Computed values

We ran r2SCAN+rVV10 with HSE06 band edges on C_i in paraguanajuatite (dibismuth triselenide) (at the chemical-potential limit giving the lowest formation energy, Δμ(C) = 0 eV (elemental reference)) (remark: a lower state may be missing; not checked against measurements) and found that its formation energy in the -2 charge state with the Fermi level at the valence band maximum is 5.78 eV and its defect formation energy E^f for a mid-gap Fermi level is 4.19 eV.

We ran HSE on H interstitial near the 4H-SiC(11-20)/nitrided SiO2 interface (site in a-SiO2 at 2.1 Å from interface no. 1, bound to 1 N in the +1 state and to 1 Si in the -1 state) (remark: one site in one model; a metastable level; its rebonding leaves an atom further out short of a bond; this method missed its lab check; includes rebonding) and found that its vertical 0 → -1 trap level referenced to the VBM of 4H-SiC is 2.35 eV, its E_relax after vertical transition (0 → -1) is 0.65 eV, its vertical -1 → 0 trap level referenced to the VBM of 4H-SiC is -0.18 eV, its E_relax after vertical transition (-1 → 0) is 1.89 eV and its configuration-coordinate difference ΔQ between the 0 and -1 charge states is 9.2 amu^½ Å.